Calculations on SrAuScTe3 (space group P21/m) with r²SCAN+rVV10 yield a Te 5p orbital occupancy per atom of 4.8 and a DOS-weighted average of E − E_VBM over occupied Te 5p states of -2.83 eV.